DFT results

Within HSE06, a Ga vacancy near the interface of SiO2 on the polar faces of Al0.25Ga0.75N (3.9 Å into the Al0.25Ga0.75N from interface 2, the N face, (000-1), of Al0.25Ga0.75N against SiO2, at a site bonded to 4 N) (remark: one site in one model; the defect moves or rebonds away from this site) is found to have a net spin moment (charge state +4) of 1 μB, a shortest distance across the vacancy, N-N (charge state +4) of 1.26 Å and a largest Hirshfeld spin of one atom, on N (charge state +4) of 0.76 μB. an oxygen vacancy near the a-SiO2/β-Ga2O3(-201) interface (site 6.1 Å inside β-Ga2O3, measured from interface 1, coordinated by 4 Ga) was studied in HSE06 (remark: one site in one model), where its net spin moment (charge state +2) equals 0.00 μB and its shortest distance across the vacancy, Ga-Ga (charge state +2) equals 3.36 Å. C on Ga's site with added H near the interface of SiO2 on the polar faces of GaN (3.7 Å deep in GaN, interface 1, Ga-face (0001) GaN/SiO2) was studied in HSE06 (remark: one site in one model; the passivant doesn't stay bonded at the defect), where its net spin moment (charge state +1) equals 1 μB and its largest Hirshfeld spin of one atom, on C (charge state +1) equals 0.47 μB. Within HSE06+D3(BJ), a V_S–Cl pair near the amorphous Al2O3/1L MoS2 heterointerface (1.5 Å from interface 1, on the MoS2 monolayer side) (remark: one site in one model) is found to have a net spin moment (charge state -1) of 2 μB, a length of the Cl atom's shortest bond, to Mo (charge state -1) of 2.491 Å, an intrinsic atomic orbital (IAO) charge of the Cl atom (charge state -1) of -0.32 e and a largest Hirshfeld spin of one atom, on Mo (charge state -1) of 0.76 μB. interstitial Ga near the interface of amorphous HfO2 on amorphous In3GaZn2O8 (3.5 Å into the amorphous HfO2 from interface 1, bonded to 5 O at charge +3, bonded to 1 Hf + 3 O at charge +1) was studied in HSE06 (remark: one site in one model), where its net spin moment (charge state +1) equals 0.00 μB, its length of the Ga atom's shortest bond, to O (charge state +1) equals 2.019 Å and its intrinsic atomic orbital (IAO) charge of the Ga atom (charge state +1) equals 0.33 e. near-interface H interstitial in GeO2/Ge(001) (within amorphous GeO2, 0.3 Å off interface 1, attached to 1 O in charge state q = +1, to 1 Ge in charge state q = -1) was studied in HSE06 (remark: one site in one model), where its net spin moment (charge state -1) equals 0.00 μB, its length of the H atom's shortest bond, to Ge (charge state -1) equals 1.514 Å and its intrinsic atomic orbital (IAO) charge of the H atom (charge state -1) equals -0.01 e. an As dangling bond (backed by one Al, one Ga and one In) with added NH2 near the interface of Al2O3 on As-terminated In0.5Ga0.5As(001) (In0.5Ga0.5As side of interface 2 with Al2O3 (lower In0.5Ga0.5As(001) face, As-terminated), distance 0.8 Å) was studied in HSE06 (remark: one site in one model; the passivant also bonds to other atoms), where its net spin moment (charge state 0) equals 0.00 μB. Within HSE06, Mg on Ga's site with added H near the interface of Al2O3 on Al0.25Ga0.75N(0001) (3.5 Å deep in Al0.25Ga0.75N, interface 1, Ga-face (0001) Al0.25Ga0.75N/Al2O3) (remark: one site in one model; its depth differs with its charge) is found to have a net spin moment (charge state 0) of 0.00 μB. N on O's site with added F near the interface of amorphous HfO2 on amorphous In2O3 (0.6 Å into the amorphous In2O3 from interface 1) was studied in HSE06 (remark: one site in one model; its depth differs with its charge), where its net spin moment (charge state -2) equals 0.00 μB. Within HSE06+D3(BJ), V_S with NH added near the interface between amorphous HfO2 and monolayer WS2 (1.5 Å from interface 1, on the WS2 monolayer side) (remark: one site in one model; the passivant doesn't stay bonded at the defect) is found to have a net spin moment (charge state +1) of 1 μB and a largest Hirshfeld spin of one atom, on N (charge state +1) of 0.20 μB. a Ga dangling bond (backed by three N) with added Cl near the interface of Si3N4 on the polar faces of Al0.25Ga0.75N (0.6 Å into the Al0.25Ga0.75N from interface 1, the metal face, (0001), of Al0.25Ga0.75N against Si3N4) was studied in HSE06 (remark: one site in one model; the passivant also bonds to other atoms), where its net spin moment (charge state 0) equals 0.00 μB, its length of the Cl atom's shortest bond, to Ga (charge state 0) equals 2.189 Å and its intrinsic atomic orbital (IAO) charge of the Cl atom (charge state 0) equals -0.14 e. Within HSE06, palladium adatom on free-standing single-layer 1T-PtS2 (remark: such sites, shapes and spins missed their lab check) is found to have a net spin moment (charge +1) of 1 μB, a distance from the Pd atom to its nearest neighbour, S (charge +1) of 2.38 Å, a height of the Pd atom above the sheet's outer atomic plane (charge +1) of 1.70 Å, a Bader charge of the Pd atom (charge +1) of 0.45 e, a net spin moment (charge 0) of 0.0 μB and a distance from the Pd atom to its nearest neighbour, S (charge 0) of 2.32 Å. Within HSE06, N on O's site near the interface of amorphous Al2O3 on amorphous InGaZnO4 (6.6 Å into the amorphous InGaZnO4 from interface 2, at a site bonded to 2 Ga + 1 In + 1 Zn) (remark: one site in one model) is found to have a net spin moment (charge state -1) of 0.00 μB, a length of the N atom's shortest bond, to Ga (charge state -1) of 1.885 Å and an intrinsic atomic orbital (IAO) charge of the N atom (charge state -1) of -1.09 e. a vacant O site with 2 N occupying 2 adjacent O sites, near the amorphous La2O3/amorphous SiO2 interface (1.8 Å into the a-La2O3 from interface 1) was studied in HSE06 (remark: one site in one model; the defect moves or rebonds away from this site), where its net spin moment (charge state 0) equals 0.00 μB. Within HSE06, near-interfacial V_O defect with one N atom added, a-Al2O3 on a-InGaZn4O7 (6.4 Å into the a-InGaZn4O7 from interface 1) (remark: one site in one model; the passivant doesn't stay bonded at the defect) is found to have a net spin moment (charge state +5) of 0.00 μB, a length of the N atom's shortest bond, to O (charge state +5) of 1.231 Å and an intrinsic atomic orbital (IAO) charge of the N atom (charge state +5) of 0.25 e. an O vacancy near the interface of nitrided SiO2 on Si(110) (3.4 Å into the amorphous SiO2 from interface 1, at a site bonded to 2 Si) was studied in HSE06 (remark: one site in one model), where its net spin moment (charge state +1) equals 1 μB, its shortest distance across the vacancy, Si-Si (charge state +1) equals 4.79 Å and its largest Hirshfeld spin of one atom, on Si (charge state +1) equals 0.63 μB. Within HSE06, a Si dangling bond (backed by two Si and one O) with added Br near the interface of HfO2/SiO2 on Si(001) (0.5 Å into the Si from interface 4, the lower (001) face of Si against SiO2) (remark: one site in one model; its depth differs with its charge) is found to have a net spin moment (charge state 0) of 0.00 μB, a length of the Br atom's shortest bond, to Si (charge state 0) of 2.228 Å and an intrinsic atomic orbital (IAO) charge of the Br atom (charge state 0) of -0.22 e. a double C substitution at adjacent upper and lower Se sites of an isolated 2H-WSe2 monolayer was studied in HSE06 (remark: such sites, shapes and spins missed their lab check), where its net spin moment (charge +1) equals 1 μB, its net spin moment (charge 0) equals 0.0 μB, its net spin moment (charge -1) equals 1 μB and its net spin moment (charge -2) equals 0.0 μB. N on O's site near the interface of Al2O3 on GaN(0001) (4.6 Å into the amorphous Al2O3 from interface 2, the N face, (000-1), of GaN against Al2O3, at a site bonded to 3 Al) was studied in HSE06 (remark: one site in one model), where its net spin moment (charge state -1) equals 0.00 μB, its length of the N atom's shortest bond, to Al (charge state -1) equals 1.830 Å and its intrinsic atomic orbital (IAO) charge of the N atom (charge state -1) equals -1.12 e. Within HSE06, a Si vacancy with added H near the interface of nitrided SiO2 on 4H-SiC(11-20) (2.2 Å into the 4H-SiC from interface 1) (remark: one site in one model; the passivant doesn't stay bonded at the defect; the defect moves or rebonds away from this site; its depth differs with its charge) is found to have a net spin moment (charge state +1) of 2 μB, a length of the H atom's shortest bond, to N (charge state +1) of 1.026 Å, an intrinsic atomic orbital (IAO) charge of the H atom (charge state +1) of 0.33 e and a largest Hirshfeld spin of one atom, on C (charge state +1) of 1.09 μB. N_O near the a-HfO2/a-SiO2 interface (0.7 Å deep in the a-HfO2 layer measured from interface 1, bonded to 1 Hf and 1 Si) was studied in HSE06 (remark: one site in one model), where its net spin moment (charge state +2) equals 1 μB, its length of the N atom's shortest bond, to O (charge state +2) equals 1.357 Å, its intrinsic atomic orbital (IAO) charge of the N atom (charge state +2) equals -0.34 e and its largest Hirshfeld spin of one atom, on N (charge state +2) equals 0.62 μB. Within HSE06, Zn on Hf's site near the interface of amorphous HfO2 on amorphous InGa3Zn2O8 (1.3 Å into the amorphous HfO2 from interface 2, at a site bonded to 6 O) (remark: one site in one model) is found to have a net spin moment (charge state +2) of 0.00 μB, a length of the Zn atom's shortest bond, to O (charge state +2) of 1.954 Å and an intrinsic atomic orbital (IAO) charge of the Zn atom (charge state +2) of 1.51 e. Within HSE06, nitrogen vacancy (V_N) in the vicinity of the Si3N4/GaN(1-100) interface (site in the amorphous Si3N4 film, 2.5 Å off interface 2, CN = 3 (Si)) (remark: one site in one model) is found to have a net spin moment (charge state +1) of 0.00 μB and a shortest distance across the vacancy, Si-Si (charge state +1) of 2.45 Å. Ti_Ga near the a-Al2O3/a-InGa3Zn2O8 interface (site in the amorphous InGa3Zn2O8 film, 0.4 Å off interface 1, CN = 4 (O)) was studied in HSE06 (remark: one site in one model), where its net spin moment (charge state +1) equals 0.00 μB, its length of the Ti atom's shortest bond, to O (charge state +1) equals 1.783 Å and its intrinsic atomic orbital (IAO) charge of the Ti atom (charge state +1) equals 1.57 e. Within HSE06, a regular Hf atom (as a self-trapping site) near the interface of amorphous HfO2 on amorphous InGaZn4O7 (site in the amorphous HfO2 film, 0.6 Å off interface 1, CN = 5 (O)) (remark: one site in one model) is found to have a net spin moment (charge state 0) of 0.00 μB. Within r2SCAN+rVV10, one S atom on free-standing monolayer 1H-WS2 with one S vacancy in the upper face (at the penetration transition state) (remark: bonds of the sheet break open; the guest pulls one of the sheet's atoms from its place; changing places with one of the sheet's atoms may be far easier) is found to have a net spin moment of 0.00 μB. Within HSE06, interstitial O near the interfaces of Hf0.5Zr0.5O2 over SiO2 on Si(001) (2.6 Å into the amorphous SiO2 from interface 4, the lower (001) face of Si against SiO2, bonded to 1 O + 1 Si at charge 0) (remark: one site in one model) is found to have a net spin moment (charge state 0) of 0.00 μB, a length of the O atom's shortest bond, to O (charge state 0) of 1.429 Å and an intrinsic atomic orbital (IAO) charge of the O atom (charge state 0) of -0.47 e. Within HSE06, interstitial H near the interface of pseudomorphic Al0.5Ga0.5N on GaN(0001) (6.3 Å into the Al0.5Ga0.5N from interface 1, the Ga face, (0001), of GaN against Al0.5Ga0.5N, bonded to 1 Ga + 1 N at charge +1, bonded to 1 Al + 2 Ga at charge -1) (remark: one site in one model; its depth differs with its charge) is found to have a net spin moment (charge state +1) of 0.00 μB, a length of the H atom's shortest bond, to N (charge state +1) of 1.006 Å and an intrinsic atomic orbital (IAO) charge of the H atom (charge state +1) of 0.24 e. an O vacancy with added S near the interface of amorphous SiO2 on amorphous InGaZnO4 (3.3 Å into the amorphous InGaZnO4 from interface 1) was studied in HSE06 (remark: one site in one model; the passivant doesn't stay bonded at the defect), where its net spin moment (charge state +4) equals 0.00 μB, its length of the S atom's shortest bond, to O (charge state +4) equals 1.603 Å and its intrinsic atomic orbital (IAO) charge of the S atom (charge state +4) equals 0.79 e. O interstitial near the interface of SiO2 and Si0.75Ge0.25(110) strained to Si (in Si0.75Ge0.25, 0.3 Å from interface 1, bonds to 2 Si in charge state 0, to 2 Si in charge state -2) was studied in HSE06 (remark: one site in one model; its rebonding leaves an atom further out short of a bond), where its net spin moment (charge state -1) equals 1 μB, its length of the O atom's shortest bond, to Si (charge state -1) equals 1.698 Å, its intrinsic atomic orbital (IAO) charge of the O atom (charge state -1) equals -0.95 e and its largest Hirshfeld spin of one atom, on Si (charge state -1) equals 0.18 μB. single Br atom on free-standing 1H-MoS2 (monolayer), O_S substitutional defect on the upper face (at the penetration transition state) was studied in RPBE-D3(0) on r2SCAN+rVV10 geometries (remark: bonds of the sheet break open; new bonds form within the sheet), where its net spin moment equals 1 μB.